Computed values

HSE06 run on PbCuF₆ [P1̄] finished: calculated band gap = 2.79 eV
HSE06 run on KCaCdBr5 [C2/c] finished: calculated band gap = 4.56 eV